Calculated properties

When Co₆ZnGaSi₄ (P6/mmm, hexagonal) is calculated with DFT-PBEsol (remark: without LO-TO splitting), the highest optical phonon frequency at Γ is 492 cm-1.

When Cs₂MgI₃Br (Immm, orthorhombic) is calculated with DFT-HSE06 (remark: doubtful: it includes the strain energy of another functional's geometry), the ΔE_mix vs. I4/mmm Cs₂MgBr₄ and I4/mmm Cs₂MgI₄ is -3.600 meV atom⁻¹.

We ran DFT-HSE06 on Ca2IrH5 (I4mm) and found that its formation energy per atom is -0.71 eV atom⁻¹.

We ran DFT-r2SCAN on ordered AlP₀.₅Sb₀.₅ (R3m, rhombohedral) (uniaxially strained by +0.75% along [0001]) and found that its softest optical mode frequency at q = 0 (negative if unstable) is 48.03 cm-1.

We ran MACE-MPA-0 (machine-learned potential) on ordered ZnGa₀.₅Al₀.₅ (C2/m, monoclinic) (remark: doubtful: it relaxed to a cell whose proportions differ from the given one's by over 8%; without LO-TO splitting) and found that its highest optical phonon frequency at Γ is 227 cm-1.

When Nb₃Ge₅As (C2, monoclinic) is calculated with DFT-PBEsol, the V/N is 15.9 Å³/atom.

We ran DFT-HSE06 on C15 Cr2Zr (Fd-3m) (remark: without LO-TO splitting) and found that its highest optical phonon frequency at Γ is 323 cm-1.

We ran HSE12s on Cd₃BiClI₂ (Pm, monoclinic) and found that its calculated direct band gap is 0.639 eV, its reciprocal of the direction-averaged inverse hole effective mass is 0.165 m₀, its polycrystalline shear modulus in the Voigt-Reuss-Hill approximation is 5.97 GPa, its Young's modulus (Voigt–Reuss–Hill average) is 15.83 GPa, its Voigt-Reuss-Hill Poisson ratio ν_VRH is 0.326 and its longitudinal wave velocity of the polycrystalline aggregate is 2.179 km/s.

When NbGa (Cmcm, orthorhombic) is calculated with HISS, the calculated electronic band gap is 0.00 eV.

We ran DFT-PBEsol on IrIn (Pm3̄m, cubic) and found that its V/N is 16.6 Å³/atom.

When AlBN₂ (P4̄m2, tetragonal) is calculated with rVV10, the V/N is 8.2 Å³/atom.

When La₃LuCo₄Si₄ (I4mm, tetragonal) is calculated with rev-vdW-DF2, the density of electronic states g(E) within roughly 0.4 eV on either side of the Fermi level is 0.645 states/eV per atom.

When LaScF₆ (Fm3̄m, cubic) is calculated with BEEF-vdW, the formation energy per atom is -4.16 eV atom⁻¹.

When BaPdCdGa (R3m, rhombohedral) is calculated with DFT-PBEsol, the softest optical mode frequency at q = 0 (negative if unstable) is 64.77 cm-1.

We ran DFT-PBEsol on PtGaGe (F4̄3m, cubic) (at the lattice parameters of CoGaGe) and found that its density of electronic states g(E) within roughly 0.2 eV on either side of the Fermi level is 0.285 states/eV per atom, its mean Fermi speed is 9.963 10⁵ m/s, its polarization-averaged intraband plasma energy is 7.678 eV and its orientationally averaged ρλ figure of merit is 9.356 10⁻¹⁶ Ω m².

When La4GaPS2 (P2/m) is calculated with DFT-r2SCAN (remark: doubtful), the room-temperature resistivity is 64.6 micro-ohm cm.